First-principles data

SnCr4Se8 (F-43m, no. 216), neutral Sn antisite on the Se site (3-fold site), supercell of 26 atoms; PBEsol+DMFT; largest lasting magnetic moment of any d shell in the paramagnetic regime 3.471 μ_B; highest instantaneous on-site magnetic moment of the d electrons 3.681 μ_B
V2BeO6 (C2, no. 5), neutral interstitial vanadium, supercell of 36 atoms; r2SCAN (remark: doubtful: differences from other cells or methods may come from unequal k-meshes, smearings or other settings); maximum local spin moment 1.121 μ_B
Ni4YAs2 (P42/mnm, no. 136), neutral Y vacancy defect, supercell of 28 atoms; HSEsol; electronic density of states near the Fermi level (within about 0.4 eV) 0.516 states/eV per atom
RuPbTeO6(11-20) slab (P312, no. 149), film 7.9 angstroms in thickness; PBEsol; valence band maximum below the vacuum level 5.67 eV
Cu3Ba2O5 (C2/m, no. 12), Zn dopant on a Cu site (4-fold site), 1 out of 15; PBEsol; energy of substitution -0.89 eV
Ru7Rh2Ni (P3m1), Pt substituting for Rh (next to 6 Rh and 6 Ru), 25% Pt; HSE06; electronic density of states near the Fermi level (within about 0.4 eV) 0.722 states/eV per atom
ZrSiO4 (I41/amd), Rh substituting for Si, 25% Rh; PBEsol+SOC; net spin magnetisation per cell 0.985 μ_B; maximum local spin moment 0.545 μ_B; maximum magnitude of the site-projected orbital moment 0.031 μ_B
Zr4P3S (R-3m, no. 166); r2SCAN; electronic density of states near the Fermi level (within about 0.4 eV) 0.434 states/eV per atom
Si4Ge3Sn (Cmm2), Co substituting for Si (next to 1 Ge, 2 Si and 1 Sn), 1 in 16; r2SCAN; cell length a 8.018 Å; b lattice parameter 7.965 Å; cell parameter along the c axis 5.635 Å; average distance from the impurity site to the 4 nearest atoms 2.333 Å; ΔV_atom/V_atom -0.945 %
Fe4RhPd4 (I4/mmm); HSE06; electronic density of states near the Fermi level (within about 0.2 eV) 0.297 states/eV per atom; spin polarization near the Fermi level -34.78 %; maximum local spin moment 3.539 μ_B
GaSc3O(10-10) slab (P63/mmc, no. 194), film 5.3 angstroms in thickness; PBEsol (remark: doubtful); electronic density of states near the Fermi level (within about 0.2 eV) 0.798 states/eV per atom
ordered AgInSe1.5S0.5 (Pc, no. 7); r2SCAN; formation energy per atom -0.54 eV per atom
SrZnOTe (P63mc), (11-20) surface, 8.3 Å film; HISS; computed energy gap 3.67 eV
RbKPb2I6 (R3); HSE06; computed maximum gap around the Fermi energy 2.567 eV; computed E_LUMO − E_HOMO 2.567 eV
Ag4Ti (I4/m, no. 87); SevenNet-l3i5 (machine-learned potential); Hill-averaged shear modulus GH 31.15 GPa; Young's modulus (Voigt–Reuss–Hill average) 85.16 GPa; elastic stiffness c11 140.5 GPa; elastic stiffness c12 86.37 GPa; elastic stiffness c13 94.20 GPa; elastic stiffness c33 130.5 GPa
Cu2O (copper(I) oxide) (P43212, no. 96); HISS; computed energy gap 1.65 eV [observed: Cu2O (Pn-3m): band gap 2.2 eV (0 K)]
AgLuTe2(11-20) slab (P-3m1, no. 164), film 10.6 angstroms in thickness; LDA (remark: doubtful: it includes the strain energy of another functional's geometry); specific surface energy 0.69 J/m^2
Ti5VRh6 (Immm); r²SCAN+D3(BJ); electronic density of states near the Fermi level (within about 0.4 eV) 0.687 states/eV per atom
BeB2C2 (Pmmn, no. 59), neutral C vacancy defect (site 2 of 3), supercell of 40 atoms; r2SCAN; avg. 1NN radial relaxation around the defect (+ outward, − inward) -0.017 Å; max. displacement of host atoms 0.083 Å
RuCu (P-6m2), (11-20) surface, 7.8 Å film; SOGGA (remark: doubtful: it includes the strain energy of another functional's geometry); specific surface energy 2.56 J/m^2
ReWNb2Se8 (Pmm2, no. 25); r²SCAN+D3(BJ); electronic density of states near the Fermi level (within about 0.4 eV) 0.373 states/eV per atom; spin polarization near the Fermi level -23.07 %; maximum local spin moment 0.448 μ_B
ordered Ti5Ge1.5Si1.5 (P-62m, no. 189), Ga dopant on a Si site, 1 out of 6; r2SCAN; cell length a 7.504 Å; cell parameter along the c axis 5.171 Å; average distance from the impurity site to the 11 nearest atoms 2.762 Å; ΔV_atom/V_atom 0.536 %
VHf2Ba3O9 (P-3m1, no. 164), neutral interstitial Cu, relative to the pure elements, supercell of 30 atoms; HSE06 (remark: doubtful: it includes the strain energy of another functional's geometry); E_f 3.42 eV
Pt3Ba2(1 1 0) slab (Cmce, no. 64), film 7.3 angstroms in thickness; PBEsol; work function Φ 3.03 eV
Pd3C (R-3c, no. 167); r2SCAN; theoretical density 10.45 g/cm³; mean NN distance 2.061 Å; cell length a 5.068 Å; cell parameter along the c axis 14.20 Å; mean nearest-neighbour (NN) distance of palladium for a coordination number of 2 2.061 Å
ilmenite-type ZnGeO3 (R-3), Nb substituting for Ge, 1 in 8; HSE06; computed maximum gap around the Fermi energy 3.537 eV; computed E_LUMO − E_HOMO 0.828 eV; net spin magnetisation per cell 1 μ_B; maximum local spin moment 0.541 μ_B
InGe3 (I4/mmm, no. 139); PBEsol (remark: doubtful: the cell and its end members may not have kept one structure); mixing energy relative to In and Ge in the I4/mmm structure 44.69 meV/atom
SnSi2 (Pm, no. 6); HLE16; computed maximum gap around the Fermi energy 0.718 eV; computed E_LUMO − E_HOMO 0.718 eV
PbAgLa(11-20) slab (P63mc, no. 186), film 9.7 angstroms in thickness; PET-OMat-S (machine-learned potential); specific surface energy 0.82 J/m^2
Cs2MoOF5 (I4mm), (100) surface, 6.4 Å film; HSEsol; conduction band minimum below the vacuum level 2.45 eV
ordered Sc0.25In0.25Al0.5N(0 1 0) slab (C2/m, no. 12), film 7.6 angstroms in thickness; PBEsol; work function Φ 4.29 eV
Ga2VZr6 (P-62m, no. 189); r2SCAN (remark: doubtful: it relaxed to a cell whose proportions differ from the given one's by over 8%); mean atomic volume 20.6 Å³ per atom